Simulation summary

When a neutral missing In atom (VIn) (site 1 of 4) in AlIn4PAs4 in Cm (30-atom simulation cell) is calculated with GGA-PBEsol, the calculated gap between filled and empty levels is 0.000 eV. We ran SCAN on Ga2In2Se3Te in P3m1 and found that its calculated gap between filled and empty levels is 0.090 eV. We ran GGA-PBE on Ge substituting for N (next to 2 In and 4 Sc) in ScInN2 in P4/mmm (1 in 16) (remark: doubtful: the moment doesn't fit the electron count, so bands are partly filled on this k-mesh) and found that its calculated gap between filled and empty levels is 0.000 eV. We ran rev-vdW-DF2 on a neutral Mo antisite on the Se site (MoSe) (site 5 of 7) in MoW3Se7Te in P3m1 (36-atom simulation cell) and found that its calculated gap between filled and empty levels is 0.000 eV. When K at the Ba position (KBa) in BiAgBa in P63/mmc (sublattice concentration 1/8) is calculated with GGA-PBEsol, the calculated gap between filled and empty levels is 0.000 eV. We ran WC on a neutral C vacancy (next to 2 C and 2 Si) in C3Si in P-4m2 (under +1% of biaxial strain in the (001) plane, 32-atom cell) (remark: doubtful: the moment doesn't fit the electron count, so bands are partly filled on this k-mesh) and found that its calculated gap between filled and empty levels is 0.000 eV. We ran r²SCAN on Ge4SSeTe2 in Pm (-1.5% biaxial strain in the (010) plane, indexed on the ordered cell) and found that its calculated gap between filled and empty levels is 0.161 eV. When a neutral missing Al atom (VAl) (site 5 of 6) in Al6P5As in P3m1 (36-atom simulation cell) is calculated with GGA-PBE, the calculated gap between filled and empty levels is 0.000 eV. When O at the N position (ON) (next to 1 Mg and 3 Sn) in SnMgN2 in P3m1 (dopant: O, 5.56%) is calculated with GGA-PBEsol, the calculated gap between filled and empty levels is 0.000 eV. When Si4CGe3 in Pm is calculated with HSE, the calculated gap between filled and empty levels is 0.060 eV. We ran GGA-PBEsol on neutral interstitial O (O_i) in Al2NP in R3m (-1.5% biaxial strain in the (0001) plane of the ordered structure, 28-atom supercell) and found that its calculated gap between filled and empty levels is 0.000 eV and its calculated widest gap near the Fermi level is 0.262 eV. We ran r²SCAN+D4 on a neutral In antisite on the P site (InP) (site 1 of 5) in ordered In0.8Ga0.2P in Cm (30-atom simulation cell) and found that its calculated gap between filled and empty levels is 0.000 eV.